When an In atom (neighbours O at 2.07, 2.13, 2.19, 2.22, 2.25 and 2.36 Å; nearest metal Ga at 3.17 Å; 2.63 Å from the defect) at interstitial H (charge +1; as a hydroxyl; nearest metals Zn at 2.4 Å, In at 2.6 Å, In at 2.7 Å, In at 2.8 Å and In at 2.8 Å) in amorphous InGaZnO4 generated with a cooling rate of 3 K/ps is calculated with r2SCAN ΔSCF (remark: not checked against measurements; a learned potential made the glass; without the cell's charged background, about 0.2 eV higher per unit of positive charge), the In 3d chemical shift in binding energy, referenced to the average of all In sites in the defect-free film is -0.05 eV.
We ran r2SCAN molecular dynamics on one impact of a neutral 36 eV Ar atom on (0001) facet of a graphite crystal (incident along the normal, on a line that passes 0.70 Å from C at the top and 0.72 Å from C at the top, slab at 0 K) (remark: not checked against measurements; one trajectory, not a mean) and found that its number of slab bonds that remain broken is 0.00.
When a pair made of an O-site vacancy and substitutional Cl on the O site (V_O–Cl_O) in corundum (Al2O3) (in its lowest form at each charge) is calculated with r2SCAN (remark: the pair may not be bound; its two charges lie on unlike sites or axes; not checked against measurements), the (+2/+1) CTL above the VBM is 2.82 eV, the pressure coefficient of the (+2/+1) charge transition level with respect to the valence band edge is -20 meV/GPa and the rate of change with pressure of EC − ET for the (+2/+1) level is 69 meV/GPa.
We ran PBEsol + Boltzmann transport with a constant relaxation time on Zr6CoAs2 (space group P-62m, No. 189) (r2SCAN structure) (remark: the same calculation in r2SCAN missed its lab check on Hall coefficients for a constant mean free path; so anisotropic that a polycrystal's value can lie far from the mean) and found that its ordinary Hall coefficient for B ∥ a and ωcτ ≪ 1 at 295 K (RH < 0 for electrons) is -1.29 ×10⁻¹⁰ m³/C, its ordinary Hall coefficient R0 in the low-field limit (T = 295 K, H ∥ c, negative for electrons) is 3.15 ×10⁻¹⁰ m³/C and its ordinary Hall effect (OHE) coefficient averaged over orientations at 295 K (weak field, negative for electrons) is 0.190 ×10⁻¹⁰ m³/C.
When HF-adsorbed Ge(100) (θ = 4.7 HF/nm², clean starting surface: p(2×2), buckled dimers) (1.28 nm² cell) is calculated with r2SCAN+rVV10 (remark: a rebuilt layer, which a real surface needn't reach; this method missed its lab check on level shifts), the vacuum level shift relative to the unmodified surface, referenced to the electrostatic potential deep in the slab is 0.47 eV.
We ran harmonic transition-state theory on RPBE//rev-vdW-DF2 on removal of the CH2C(CH)CH2 ligand from adsorbed Ru(CH2C(CH)CH2) on Ru(10-15) to form Ru* + CH2C(CH)CH2* (remark: the barrier may be too low, as DFT didn't follow the whole path) and found that its log10(kf/s⁻¹) at 200 °C is 7.1, its log10(kf/s⁻¹) at 300 °C is 8.2, its log10(kf/s⁻¹) at 400 °C is 8.9 and its common logarithm of the rate constant of the back reaction in s⁻¹ per site, at 300 °C and unit coverages is 6.2.
We ran harmonic transition-state theory on r2SCAN+rVV10//rev-vdW-DF2 on the reaction Co(CH3CH(CH2)NC(CH3)NCH(CH3)CH3)(iPr-amd)* → Co(iPr-amd)* + CH3CH(CH2)NC(CH3)NCH(CH3)CH3* on Co/Si-terminated CoSi(100) (iPr-amd: N,N'-diisopropylacetamidinate) (remark: the same calculation in rev-vdW-DF2 missed its lab check on barriers; the energy of spin polarization is rev-vdW-DF2's; the barrier may be far too high, as the path may not begin at the reactant's lowest pose; an earlier saddle may be higher; no saddle was found on the path; the slab's lower magnetic state isn't used) and found that its log10(kf/s⁻¹) at 200 °C is 3.9, its log10(kf/s⁻¹) at 300 °C is 5.7, its log10(kf/s⁻¹) at 400 °C is 7.0 and its common logarithm of the rate constant of the back reaction in s⁻¹ per site, at 300 °C and unit coverages is -0.8.
We ran r2SCAN with half a core hole on an O atom (neighbours Ga at 1.93 Å (which has 4 O), Zn at 2.00 Å (4 O), Zn at 2.00 Å (4 O), In at 2.51 Å (5 O); 2.87 Å from the defect) at an O vacancy (charge +2; the missing O was bonded to 1 In and 2 Zn; nearest metals In at 2.3 Å, Zn at 2.6 Å, Zn at 2.9 Å, Zn at 2.9 Å and Zn at 3.1 Å) in amorphous In-Ga-Zn oxide (In:Ga:Zn = 1:3:6) (1 eV broadening, energy scale calibrated to ZnO's measured peak) (remark: such values missed their lab check; a learned potential made the glass) and found that its O K-edge onset energy (σ = 0.25 Mb) is 531.64 eV, its O K-edge XAS centroid (528–548 eV) is 538.35 eV and its O K-edge XAS peak position (only peak) is 536.9 eV.
We ran ωB97M-V/SMD//B3LYP-D4 with no outer waters on [VO(OH)3(H2O)]⁻ dissolved in water (distorted trigonal bipyramidal, doublet) and found that its net atomic charge of vanadium from intrinsic atomic orbitals is 1.42 e, its average OH ligand charge (IAO) is -0.59 e, its IAO-derived charge on the oxo (=O) ligand is -0.77 e, its intrinsic atomic orbital (IAO) charge of the aqua ligand is 0.13 e, its IAO partial charge of the most positively charged hydrogen atom is 0.429 e and its spin population on V is 1.08.
When the gas-phase dissociative electron attachment e⁻ + Al(tBu)3 → Al(tBu)2 + tBu⁻ is calculated with r2SCAN-D4//ωB97X-D3(BJ) (remark: not checked against measurements), the 0 K thermochemical limit for the reaction is 2.66 eV.
When Zn on Ti's site in tetragonal PbTiO3 (space group P4mm) is calculated with DD-RSH-CAM (remark: may be too deep; a charge may not be stable), the zero-phonon transition energy for electron capture by the q = -1 defect is 3.32 eV, the relaxation energy for electron capture in charge state -1 is 0.96 eV, the mean phonon energy Eph for capture of an electron by the -1 charge state is 40 meV, the lower bound on the Huang–Rhys factor S for electron capture in charge state -1 is 23.9, the classical activation energy for non-radiative electron capture by a centre of charge -1 is 1.45 eV and the PL band maximum ħω_max for radiative capture of a CBM electron in charge state -1 is 2.36 eV.
We ran PBEsol on HSE06 geometries on a pair made of substitutional C on the Si site and substitutional C on the N site (C_Si–C_N) in β-Si3N4 (charge 0, spin 1/2, on the N site with 3 Si at a mean 1.73 Å, about Cs symmetry, nucleus: N with 3 Si at 1.73 to 1.74 Å, 2.93 Å from the atom with the most spin, mean of 2 alike) and found that its isotropic ¹⁴N hfcc is 1.47 MHz, its dipolar hyperfine coupling T of ¹⁴N (A∥ = A_iso + 2T) is 0.78 MHz, its quadrupolar coupling constant CQ for nitrogen-14 is -2.14 MHz and its spin-up minus spin-down electron count in the atom's Voronoi cell is 0.012 electrons.
When the reaction Ru(dmbd)(CO)3 → Ru(dmbd)(CO)2* + CO* (Ru(dmbd)(CO)3 = tricarbonyl(2,3-dimethylbutadiene)ruthenium) at a full inhibitor layer of acetylacetone (enol) (bound by Hacac → C5H7O2* + ½ H2; 3.4 per nm²) on bare TiN(100) (1.78 nm² cell) is calculated with rev-vdW-DF2//r2SCAN+rVV10 (remark: not checked against measurements; from a constrained structure, not a true saddle), the TS energy relative to separated reactants is 3.63 eV and the transition-state destabilization by the inhibitor (positive if raised), inhibited minus uninhibited surface at their respective best sites is 4.19 eV.
We ran vdW-DF2 on SiH3(NMe2) adsorbed on Mo(110), with half a layer of O in threefold hollows (2×1) (coverage 0.89 per nm², intact) (remark: at best metastable, as a reacted form is lower in r2SCAN+rVV10) and found that its shortest H-Mo bond length between adsorbate and surface is 2.01 Å.
When the etch step (*O)2SnF2 + HF(g) + H2O(g) → (*O)SnF3···*OH + H2O(g) (HF adding across the Sn-O back bond, with H2O as the proton's relay; once the site has reacted with 1 HF; Sn in place of the reacting Si atom; the site also has a dative bond to *OH) on α-cristobalite SiO2(101) with 4.9 single silanols per nm² (1.63 nm² cell) is calculated with r2SCAN+rVV10 (remark: the saddle covers only a later part of the step), the Sn-F distance at the transition state (a bond that the reaction forms) is 1.97 Å, the O-H distance at the transition state (a bond that the reaction forms, shorter of two) is 0.99 Å, the O-H distance at the transition state (a bond that the reaction forms, longer of two) is 1.21 Å, the fluorine–hydrogen separation in the transition state for the bond that breaks is 1.58 Å, the oxygen–hydrogen separation in the transition state for the bond that breaks is 1.22 Å and the lower-bound value of the transition structure's imaginary frequency is 227 cm^-1.
When the reaction SiI3N(C(CH3)(NCH(CH3)2))(CH(CH3)2)* → iPr-amd* + SiI3* on Si-terminated CoSi2(111) (iPr-amd: N,N'-diisopropylacetamidinate) is calculated with harmonic transition-state theory on rev-vdW-DF2 (remark: this method missed its lab check on barriers; a lower, chelated state may have been missed), the log10(kf/s⁻¹) at 200 °C is -8.8, the log10(kf/s⁻¹) at 300 °C is -5.1 and the log10(kf/s⁻¹) at 400 °C is -2.5.
We ran r2SCAN+rVV10//rev-vdW-DF2 on the reaction Ir(acac)3(g) + 5/8 chd(g) → Ir(s) + 9/8 C6H6(g) + 29/8 CH3CHO(g) + 19/8 CH2CO(g) (acac: acetylacetonate, chd: 1,3-cyclohexadiene) (remark: this method missed its lab check, putting depositions too far uphill) and found that its electronic energy of reaction is 4.83 eV, its Gibbs reaction energy at 200 °C, all gases at 1 bar each is -0.37 eV, its Gibbs reaction energy at 300 °C, all gases at 1 bar each is -1.33 eV and its Gibbs reaction energy at 400 °C, all gases at 1 bar each is -2.27 eV.
When anatase TiO2 with 1 N for O and 1 interstitial H in 16 formula units (lowest arrangement found, stress-free, space group Pm) is calculated with HSE06 on r2SCAN+rVV10 geometries (remark: not checked against measurements), the theoretical bandgap energy is 3.40 eV.
We ran scalar-relativistic MP2 on a pair of neutral He and Cr atoms in vacuum (lowest electronic state found, relative to the separate atoms) (remark: not checked against measurements) and found that its interaction energy at a separation of 1.3 Å is 3.601 eV, its interaction energy at a separation of 1.4 Å is 2.394 eV, its interaction energy at a separation of 1.5 Å is 1.645 eV, its interaction energy at a separation of 1.6 Å is 1.177 eV, its interaction energy at a separation of 1.8 Å is 0.678 eV and its interaction energy at a separation of 2 Å is 0.439 eV.
When the electron-induced heterolytic dissociation CoBr(CO)3 → CoBr(CO)2⁻ + CO⁺ in the gas phase is calculated with ωB97M-V//ωB97X-D3(BJ) (remark: not checked against measurements; a ground state's spin is unsure; spin-contaminated), the 0 K thermochemical limit for the reaction is 13.47 eV.
We ran ωB97M-V//r2SCAN+rVV10 on the etch step HCl(g) → Cl (on 1 Hf) + H (on 1 O) (HCl splitting its H-Cl bond, starting over Hf and O) on non-crystalline HfO2 with 6.7 F atoms per square nanometre (1.19 nm² cell) (remark: not checked against measurements; one patch of a glass that a learned potential made; the surface is metastable, as it has a lower form) and found that its adsorption energy before reaction (negative if bound) is -0.56 eV and its reaction energy from the separated reactants to the product is -1.07 eV.
We ran rev-vdW-DF2 on solid Ir(nbd)(C5H5) (molecular crystal, space group C2/c, 8 formula units per primitive cell, hypothetical packing copied from the Co analogue, an ordered model of a disordered crystal) (remark: this method missed its lab check on differences between like compounds; this functional's sublimation energies depend on the pseudopotentials) and found that its E_sub (no ZPE or thermal corrections) is 96.1 kJ/mol, its ΔH_subl at 298 K (est., static energy less 2RT) is 91.2 kJ/mol, its rigid-molecule static sublimation energy (in-crystal molecular geometry) is 96.9 kJ/mol and its negative of the intramolecular strain energy in the crystal is -0.8 kJ/mol.
We ran PBE0-D3(BJ) on the gas-phase reaction ReO3(OiPr) → ReO3(OH) + propene and found that its size of the imaginary frequency along the reaction coordinate at the transition state is 658 cm^-1, its breaking C-H bond length in the transition state is 1.182 Å, its breaking O-C bond length in the transition state is 2.461 Å and its dTS(O-H), forming bond is 1.683 Å.
We ran r2SCAN on F on O's site in amorphous In-Ga-Zn oxide (In:Ga:Zn = 2:1:2) (charge +1, as a fluoride ion, with F bonded to Zn at 2.12 Å, In at 2.13 Å, In at 2.20 Å) (remark: a learned potential made the glass) and found that its harmonic frequency of the defect's highest localized mode with the host clamped is 424 cm^-1 and its Bader partial charge on that fluorine is -0.79 e.
When Be-doped m-HfO2 (P21/c), 3.12 cat% Be, with 1.56% compensating O vacancies (clamped to the polar phase's (001) plane at 0% biaxial strain, in its own lowest orientation, one quasi-random Hf31BeO63 cell) is calculated with PBEsol (remark: not checked against measurements), the pseudocubic lattice parameter, shortest axis is 5.033 Å, the bpc (apc ≤ bpc ≤ cpc) is 5.229 Å and the maximum pseudocubic lattice parameter is 5.255 Å.
We ran LDA on r2SCAN+rVV10 geometries on substitutional Ge on the Al site at the 180° domain wall lying in the (10-10) plane of wurtzite AlN (the zigzag inversion boundary IDB*, charge +1, one defect per 185 Å² of wall, wall moving held flat) (remark: not checked against measurements; uncorrected for its images' field, which can attract the wall) and found that its activation energy for the domain wall to step through the defect (easier direction) is 5.800 eV, its energy barrier for the DW to step through the point defect, hard direction of motion is 5.932 eV, its maximum cumulative energy rise as the domain wall passes the defect, easier direction is 5.915 eV and its maximum cumulative energy rise as the domain wall passes the defect, harder direction is 5.932 eV.
We ran HSE06 on the In adatom defect in free-standing monolayer h-BN (remark: such sites, shapes and spins missed their lab check) and found that its net spin magnetic moment (q = +1) is 0.0 μB, its minimum In–N distance for defect charge +1 is 2.88 Å, its Bader net charge on indium in charge state +1 is 0.83 e, its net spin magnetic moment (q = 0) is 1 μB and its net spin magnetic moment (q = -1) is 2 μB.
When gaseous (SiMeCl2)2⁻ (doublet, anion of: 1,1,2,2-tetrachloro-1,2-dimethyldisilane) is calculated with ωB97X-D3(BJ), the lowest Hirshfeld atomic spin density among the Cl atoms is 0.03 and the maximum Hirshfeld Nα − Nβ on one Cl atom is 0.12.
We ran PBE0-D3(BJ)//ωB97X-D3(BJ) on the gas-phase dissociative ionization e⁻ + GeCl2(OMe) → GeCl(OMe) + Cl⁺ + 2 e⁻ (remark: not checked against measurements) and found that its 0 K thermochemical limit for the reaction is 14.91 eV.
When Mo in place of one Ir atom 0.6 Å below the Si-terminated IrSi(011) surface (axes b < a < c) is calculated with rev-vdW-DF2, the Mo height above the topmost atoms of the clean surface is -0.22 Å, the shift of Mo from its lattice site is 0.39 Å, the d_min(Mo–Si) is 2.41 Å, the d_min(Mo–Ir) is 2.61 Å, the partial charge on Mo from Bader analysis is 0.38 e and the maximum host-atom displacement is 0.29 Å.
When AlN in the flat-layer P6_3/mmc-type hexagonal structure (planarity imposed), with Zn on 8.33% and Si on 8.33% of cation sites (clamped to the wurtzite phase's (0001) plane at 0% biaxial strain, one quasi-random Al40Zn4Si4N48 cell) is calculated with r2SCAN+rVV10 (remark: not checked against measurements), the film energy relative to the wurtzite-type film is 456.0 meV per formula unit.
When Fe on Si's site in Si2N2O (space group Cmc21) (charge 0, spin 2, about C1 symmetry, nucleus: Si with 1 O at 1.62 Å and 3 N at 1.71 to 1.73 Å, 2.98 Å from the atom with the most spin) is calculated with HSE06 (remark: the isotropic part lacks core polarization), the ²⁹Si A-tensor principal component of least magnitude is -4.51 MHz, the ²⁹Si hyperfine parameter A2 (principal values ordered by magnitude) is -4.90 MHz and the largest-magnitude principal value of the ²⁹Si hyperfine tensor is -6.90 MHz.